The band of the O-H stretch of weakly hydrogen-bonded OH bonded to Si (the higher in wavenumber of 2 such; 2 modes per cell) at the reacting site before the step O-H* + BCl3 → O-BCl2* + HCl on (101) surface of α-cristobalite SiO2 with 4.9 Q³ silanols/nm² (cell covering 1.6 square nanometres) was studied in r2SCAN+rVV10 (remark: not checked against measurements), where its infrared intensity (per cell, field normal to the surface) equals 8.9 km/mol.